First-principles data

Within transition-state theory on optB88-vdW//r²SCAN+rVV10, the reaction O-H* + ZrCl4 → O-ZrCl3* + HCl at a full inhibitor layer of aniline (bound by aniline + OH* → C6H6N* + H2O; 4.2 per nm²), less one molecule per cell, on amorphous HfO₂ surface bearing 6.7 OH groups per nm² (at a gas pressure of 10 Pa, in a 1.19 nm² simulation cell) (remark: not checked against measurements; one patch of a glass that a learned potential made; with estimated vibrations) is found to have a log10 of the site-normalized net reaction rate in s⁻¹ at 150 °C, with competing channels neglected of -0.4, a log10 of the site-normalized net reaction rate in s⁻¹ at 250 °C, with competing channels neglected of 2.2 and a log10 of the site-normalized net reaction rate in s⁻¹ at 350 °C, with competing channels neglected of 3.1.
Si2Cl6 adsorbed on a full inhibitor layer of aniline (bound by aniline → C6H6N* + ½ H2; 5.4 per nm²) on bare Cu(111) (1.48 nm² cell) was studied in r²SCAN+rVV10, where its minimum Cl(molecule)–H(inhibitor) distance equals 2.80 angstrom, its z(Si, precursor) − z(top heavy atom, undisturbed layer) equals 4.0 angstrom and its net Bader charge on the adsorbed molecule equals 0.00 e.